Computed values

Q: What does DFT-HSE06 give for Al<sub>4</sub>GeC<sub>4</sub> (Pnnm, no. 58)?
A: The calculated E<sub>g</sub>^dir is 1.74 eV and the calculated band-gap energy (incl. SOC) is 1.73 eV.

Task: estimate the r²SCAN+rVV10 result for Sr<sub>2</sub>CaF<sub>6</sub> (Immm, no. 71).
Answer: magnetic moment 0.0 Bohr magnetons per atom